indium gallium oxide (amorphous, 1 In per 2 Ga), O atom (bonded to 3 Ga at 1.85 to 1.90 Å), melt-quench model no. 3, without defects by r²SCAN with semicore states (remark: such values missed their lab check; a learned potential made the glass) => ¹⁷O quadrupole coupling C_Q (eQV_zz/h) 5.81 MHz
amorphous In-Ga-Zn oxide (In:Ga:Zn = 2:3:1), In atom (bonded to 6 O; 2.60 Å from the defect) at an O vacancy (charge +2; the missing O was bonded to 4 In; nearest metals In at 2.2 Å, In at 2.4 Å, In at 2.6 Å, Ga at 2.7 Å and In at 2.8 Å) by DFT (r2SCAN) (remark: not checked against measurements; a learned potential made the glass; without the cell's charged background, about 0.2 eV higher per unit of positive charge; with the core hole its sign may differ) => In 1s binding energy shift in the initial-state approximation, relative to the In mean in the pristine film -0.04 eV, In 1s BE shift (initial state only, same atom, defective minus pristine) 0.38 eV
Be/Ge co-substituted GaN in the layered hexagonal phase, kept flat, with cation-site fractions of 4.17% and 4.17%, respectively, fully relaxed Ga44Be2Ge2N48 supercell, one special quasi-random structure by r²SCAN+rVV10 (remark: the same calculation in HSE06 missed its lab check) => calculated VBM–CBM gap (counting any defect levels) 1.88 eV
BAs (F-43m) at a substitutional Si doping level of 5.7×10²⁰ cm⁻³ (As-site dopant fraction x = 1.56%), periodically doped with neutral impurities, r2SCAN cell parameters from before doping, excluding SOC by TASK on r²SCAN geometries (remark: the same calculation in HSE06 missed its lab check) => calculated carrier-induced bandgap shift at matched hole density (undoped host, uniform neutralising background) 0.010 eV, hole effective mass from the plasma frequency (undoped host in jellium, same p) 0.292 mₑ, unscreened intraband plasma energy ħω_p of the undoped host cell charged with an equal number of holes in jellium 1.64 eV
unsupported (-111) nanosheet comprising 6 cationic layers of m-Hf0.5Zr0.5O2 (P21/c), Hf and Zr in alternate planes, with 2 H2O taken up on each face, doped with 2 Y for Hf and 1 O vacancy per 44 Å² cell, dopants in the second cation layer at the face with the higher vacuum level before doping by r²SCAN on r²SCAN+rVV10 geometries (remark: the same calculation in r2SCAN+rVV10 missed its lab check) => segregation energy relative to the middle of the film (negative = favorable) -0.158 eV per Y
α-cristobalite SiO2(101) with 4.9 single silanols per nm², C atom (bonded to 3 H and C; one of 2 alike) of intact adsorbed InMe2(OiPr), coverage 0.61 per nm² by r²SCAN ΔSCF on r²SCAN+rVV10 geometries (remark: its lab check passed, but had no case like this; at best metastable, as a reacted form is lower) => C 1s binding energy (referenced to the vacuum level of the adsorbate-free surface, calibrated to one measured line) 290.11 eV
a rearranged form of bare C54-TiSi2(001), after adsorbing 7.7 F per nm², 1.57 nm² cell by r²SCAN+rVV10 (remark: a rebuilt layer, which a real surface needn't reach) => electron work function 4.93 eV, work function change upon surface modification 0.43 eV
zinc-blende SiGe in F-43m, P on Ge's site next to Sb on Si's site, an ordered alloy, charge 0, atom: Ge with 3 Si at 2.37 to 2.39 Å and 1 Sb at 2.62 Å, 2.6 Å from the defect by PBEsol ΔSCF on r²SCAN geometries (remark: such values missed their lab check; one k-point can split like atoms by about 0.3 eV) => Ge 2p core-level binding energy shift from the defect-free crystal 0.00 eV
amorphous InGaZnO4 with 6.9 OH per nm², band of the O-H stretch of hydrogen-bonded OH bonded to Ga and In (the higher in wavenumber of 2 such; one mode per cell) at the reacting site before the step O-H* + O-WF5* → (O)2WF4* + HF (earlier: WF6 binds at O-H and loses F as HF), 1.2 nm² cell by DFT-PBEsol (remark: one small patch, and a learned potential made the glass) => mean internuclear distance r of the bonds taking part in the stretch 0.985 angstrom
COOH on ethylbenzene-modified Mo(321) (1.2 ethylbenzene molecules nm⁻²), 1.67 nm² cell, PhEt: ethylbenzene by RPBE//rev-vdW-DF2 (remark: the same calculation in rev-vdW-DF2 missed its lab check on clean surfaces; the clean surface's cell may differ in width) => change in adsorption energy relative to the clean surface (positive = weaker binding) -0.03 eV
NH2/OH/NH-terminated a-Si2N2O (1.7, 3.4 and 3.4 groups/nm², respectively), etch step (*O)SiF3 + HF(g) → *OH + SiF4(g) (HF breaking the last Si-O back bond, with a neighbouring group of the surface as the proton's relay; once the site has reacted with 2 HF; the site also has a dative bond to *NH2), at the Si initially bonded to F at 1.64, 1.64 and 1.67 Å, N at 1.74 Å and O at 1.77 Å, breaking its 1.77 Å bond, 1.18 nm² cell by transition-state theory on HSE06-D3(BJ)//r²SCAN+rVV10 (remark: r2SCAN+rVV10 missed its lab check on barriers; a higher saddle may lie on the way; its edge-sharing tetrahedra may be unusually reactive; one patch of a glass that a learned potential made; one site of one small amorphous model; other bonds change too; the reference surface relaxed to a lower form; the surface is metastable, as it has a lower form) => base-10 logarithm of the reaction rate in s⁻¹ per unoccupied site, starting from the gaseous reactant at 1 Torr and 250 °C -5.1, base-10 logarithm of the reaction rate in s⁻¹ per unoccupied site, starting from the gaseous reactant at 1 Torr and 600 °C -2.1, log10 of the rate constant in s⁻¹ for passage from the adsorbed state through the TS at 25 °C -12.2, log10 of the rate constant in s⁻¹ for passage from the adsorbed state through the TS at 250 °C -1.7, log10 of the rate constant in s⁻¹ for passage from the adsorbed state through the TS at 600 °C 3.8
Ru(0001) (clean surface), ordered monolayer of the carboxylic acid C7HF5O2 (R-COOH → RCOO* + ½ H2, R = pentafluorophenyl), packing density 2.65 molecules/nm², 1 per supercell by rev-vdW-DF2 => average number of molecule–surface bonds 2 per molecule, bond length ⟨r(O_mol–Ru_surf)⟩ 2.08 angstrom